DFT results

When intermetallic OsAl (space group No. 221) (off-stoichiometric, +0.2 at.% Al) is calculated with RPBE + transition-state theory with r²SCAN vibrations (remark: the same calculation in r2SCAN missed its lab check on diffusion in compounds; uses lower magnetic states in which it wasn't relaxed; a lower path may exist), the Arrhenius activation energy of the Os net-transport diffusion coefficient (not the tracer one) at 300 °C is 3.31 eV, the base-10 logarithm of the net-transport diffusion coefficient of osmium, as distinct from its tracer value, in cm²/s at 100 °C is -48.2, the base-10 logarithm of the net-transport diffusion coefficient of osmium, as distinct from its tracer value, in cm²/s at 300 °C is -32.6 and the base-10 logarithm of the net-transport diffusion coefficient of osmium, as distinct from its tracer value, in cm²/s at 400 °C is -28.2.